Calculated properties

formula	symmetry	functional	remark	energy relative to the composition-weighted average of TiCrIr$_{6}$ and TiCrRu$_{6}$ in their P4/mmm forms [meV/atom]
TiCrRu5Ir	Amm2	revTPSS	doubtful: it includes the strain energy of another functional's geometry	-14.07
TiCrRu₄Ir₂	Cmmm	PBEsol+SOC	doubtful: it includes the strain energy of another functional's geometry	-37.61